DFT results

[DFT (PBEsol)] Al1 Na1 Se2 [C2, no. 5], +1.2% uniaxial strain parallel to [010]: static dielectric constant κ = 4.8
[DFT (PBEsol)] Ge4 O9 Sr1 [C2, no. 5]: static dielectric constant κ = 12.0